Simulation summary

We ran DFT (PBEsol) on MgCu2SiTe3S [Pc] and found that its excess enthalpy over a mechanical mixture of Pmn21 MgCu2SiS4 and Pmn21 MgCu2SiTe4 is 23.27 meV per atom.